Simulation summary

Compound	Symmetry	Case	Method	Remark	Result	experimental value
zinc blende GaN	#216	-	HSE06	-	calculated band gap E$_{g}$ 3.06 eV	band gap = 3.23 eV (cubic, 300 K)
4H-Ag	-	(0001) surface, 11.8 Å film	SCC-DFTB (tight binding)	-	D(E) averaged from about 0.2 eV below to about 0.2 eV above E$_{F}$ 0.352 states/eV per atom	-
Ir2P	Fm-3m	(111) surface, 9.7 Å film	rev-vdW-DF2	-	D(E) averaged from about 0.2 eV below to about 0.2 eV above E$_{F}$ 0.341 states/eV per atom	-
boron carbide (B$_{13}$C$_{2}$)	-	point defect C$_{\mathrm{B}}^{0}$ (next to 5 B and 1 C), 30-atom cell	r2SCAN	doubtful: the average over energy may be far from the value at the Fermi level itself, and can even change the other way	D(E) averaged from about 0.4 eV below to about 0.4 eV above E$_{F}$ 0.136 states/eV per atom	-